Simulation summary

RhNiCu2 in R-3m; DFT (PBEsol); DOS within ~0.4 eV of E$_F$ 1.168 states/eV per atom; near-E$_F$ spin polarization -16.91 %; largest local magnetic moment (spin contribution) 0.350 μ_B
zinc blende AlP in F$\bar{4}$3m, cubic, substitutional vanadium on the aluminum site, 1 of 27 replaced; r2SCAN meta-GGA; substitution energy E$_{sub}$ 1.18 eV
TiW3 in Fm-3m, (110) surface, 8.9 Å film; r2SCAN meta-GGA; work function Φ 4.79 eV
Mo$_2$WGe$_3$Si$_3$ in Cm, monoclinic, substitutional manganese on the molybdenum site (Mn$_{\mathrm{Mo}}$) (next to 6 Ge and 4 Si), 1 of 6 replaced; MS-PBEl; DOS within ~0.4 eV of E$_F$ 0.189 states/eV per atom; near-E$_F$ spin polarization 19.19 %; net magnetic moment of the simulation cell (spin only) 1.153 μ_B; largest local magnetic moment (spin contribution) 1.427 μ_B
VNbZrGe$_6$ in P2, monoclinic; DFT (PBEsol); formation energy -0.43 eV/atom
In$_2$CaBa$_2$Sb$_4$ in C2/m, monoclinic, neutral antimony vacancy (V$_{\mathrm{Sb}}$) (7-fold site), simulation box of 36 atoms; HSE12s; DOS within ~0.4 eV of E$_F$ 0.189 states/eV per atom
NiMg$_5$ in P$\bar{6}$2m, hexagonal, substitutional calcium on the magnesium site (Ca$_{\mathrm{Mg}}$) (next to 10 Mg and 2 Ni), 1 of 30 replaced; DFT-LDA (remark: doubtful: it includes the strain energy of another functional's geometry); substitution energy E$_{sub}$ 0.46 eV
CuMg$_5$O$_6$ in C2/m, monoclinic, substitutional gold on the copper site (Au$_{\mathrm{Cu}}$), 1 of 4 replaced; HSE06 hybrid DFT (remark: doubtful); calculated largest gap near E$_F$ 2.329 eV
Ni$_3$Ta in R$\bar{3}$m, rhombohedral, (0001) slab, thickness t = 19.2 Å; HISS (remark: doubtful: it includes the strain energy of another functional's geometry); γ$_{surf}$ 2.50 J m-2
Pb2HgO2Cl2 in C2/m, sheet, 1 layer; HSE03; ionization potential (IP) 6.61 eV
KAgHfS3 in Cmcm; HSE06 hybrid DFT; formation energy -1.26 eV/atom
Co$_6$LiGe$_6$ in P6/mmm, hexagonal; DFT (PBEsol); a 4.971 Å; c 7.582 Å; D$_{calc}$ 8.149 g/cc; mean nearest-neighbour (NN) spacing 2.407 Å; shortest interatomic distance 2.376 Å; vs experiment: a = 5.048, c = 7.729 Å (single crystal, X-ray diffraction), density = 7.67 g/cm³